DFT results

We ran r²SCAN+rVV10 on NaNbS3 (space group R-3, rhombohedral) and found that its volume is 22.3 Å³/atom.